Simulation summary

Compound; Case; Functional; Remark; Areal number density of film Pb to electrode Ru contacts [per nm²]; Length of the shortest contact between lead in the film and ruthenium in the electrode [Å]; Average length of interfacial contacts between Pb atoms of the film and Ru atoms of the electrode [Å]; Areal number density of film Pb to electrode Sr contacts [per nm²]; Length of the shortest contact between lead in the film and strontium in the electrode [Å]; Average length of interfacial contacts between Pb atoms of the film and Sr atoms of the electrode [Å]
short-circuited thin-film capacitor of (001)-oriented P4mm PbTiO3 contacted by the RuO2 planes of two SrRuO3(001) electrodes; 17 cation planes thick, ending in PbO, at -2% biaxial strain, cubic perovskite SrRuO3 strained to fit the film, abrupt single-domain model, at the interface that the polarization points toward; r2SCAN+rVV10; not checked against measurements; 27.7; 3.25; 3.25; 6.9; 3.95; 3.95